Computed values

product complex of the gas-phase protolysis NbCp(CO)4 + HCl → NbCl(CO)4 + CpH, spin-zero state by PW6B95-D3(BJ)//ωB97X-D3(BJ) (remark: not checked against measurements) -> enthalpy at 298 K relative to the separated reactants 75.0 kJ/mol
the reactant complex of the gas-phase oxidative addition PtCl2(CO) + PH3 → PtH(PH2)Cl2(CO), singlet by PW6B95-D3(BJ)//ωB97X-D3(BJ) (remark: not checked against measurements) -> enthalpy at 298 K relative to the separated reactants -190.5 kJ/mol
the product complex of the gas-phase silylation Ta(CH3O)5 + SiH4 → Ta(CH3O)4(SiH3) + CH3OH, singlet by r2SCAN-D4//ωB97X-D3(BJ) (remark: not checked against measurements) -> enthalpy at 298 K relative to the separated reactants 79.4 kJ/mol
gas-phase adduct of Al(C2H5)2F with HF preceding protonolysis to Al(C2H5)F2 and C2H6, spin-zero state by r2SCAN-D4//ωB97X-D3(BJ) (remark: not checked against measurements) -> enthalpy at 298 K relative to the separated reactants -54.8 kJ/mol
the reactant complex of the gas-phase abstraction ScCp2Cl + SiH3 → ScCp2 + SiH3Cl, doublet by ωB97M-V//ωB97X-D3(BJ) (remark: not checked against measurements) -> enthalpy at 298 K relative to the separated reactants -38.8 kJ/mol
product complex of the gas-phase abstraction Co(tmeda)Cl2 + O → Co(CH3N(CH2)CH2CH2N(CH3)CH3)Cl2 + OH, quartet; tmeda: tetramethylethylenediamine by r2SCAN-D4//ωB97X-D3(BJ) (remark: not checked against measurements) -> enthalpy at 298 K relative to the separated reactants -327.1 kJ/mol
product complex of the gas-phase protolysis MoH2(EtCp)2 + N2H4 → MoH2(NH2NH)(EtCp) + EtCpH, singlet; EtCpH: 1-ethylcyclopentadiene by PBE0-D3(BJ)//ωB97X-D3(BJ) (remark: not checked against measurements) -> enthalpy at 298 K relative to the separated reactants 86.9 kJ/mol
reactant complex of the gas-phase reaction Hf(MeCp)2(CH3)2 + Si(OH)(CH3)(OSiH3)2 → Hf(OSi(CH3)(OSiH3)2)(MeCp)2(CH3) + CH4, singlet; second reactant: a molecular model of a silanol beside a methyl; surface modeled: a low-k organosilicate by r2SCAN-D4//ωB97X-D3(BJ) (remark: not checked against measurements) -> enthalpy at 298 K relative to the separated reactants -25.8 kJ/mol
gas-phase adduct of Nb(CH3O)Cl4 with CH3OH preceding protonolysis to Nb(CH3O)2Cl3 and HCl, spin-zero state by PW6B95-D3(BJ)//ωB97X-D3(BJ) (remark: not checked against measurements) -> enthalpy at 298 K relative to the separated reactants -78.8 kJ/mol
intermediate of the gas-phase oxygen transfer Ru(CO)3 + N2O → RuO(CO)3 + N2, singlet, in which the incoming O or N is bound to a CO's carbon, off the path by r2SCAN-D4//ωB97X-D3(BJ) (remark: not checked against measurements) -> enthalpy at 298 K relative to the separated reactants -349.6 kJ/mol
intermediate of the gas-phase protolysis Ir(hfac)(CO)2 + N2H4 → Ir(NH2NH)(CO)2 + Hhfac, singlet, whose only reacting bonds are the old H-N and the new Ir-N; Hhfac: hexafluoroacetylacetone (enol), hfac: hexafluoroacetylacetonate by PBE0-D3(BJ)//ωB97X-D3(BJ) (remark: not checked against measurements) -> enthalpy at 298 K relative to the separated reactants 10.6 kJ/mol
gas-phase adduct of Ta(CH3)3Cl2 with CH3CH2OH preceding protonolysis to Ta(CH3CH2O)(CH3)3Cl and HCl, spin-zero state by ωB97M-V//ωB97X-D3(BJ) (remark: not checked against measurements) -> enthalpy at 298 K relative to the separated reactants -37.6 kJ/mol